When an O atom (bonded to 2 In and 2 Ga at 1.86 to 2.19 Å) in low-density a-InGaZnO₄ (ρ = 4.75 g/cm³) (defect-free, melt-quenched sample 5) is calculated with r²SCAN with semicore states (remark: such values missed their lab check; a learned potential made the glass; the sign means little, as η is near 1), the ¹⁷O quadrupole coupling constant (C_Q) is -2.31 MHz.